Within GGA-PBEsol, MnP-type PtSi is found to have a density of electronic states g(E) within roughly 0.4 eV on either side of the Fermi level of 0.243 states/eV per atom.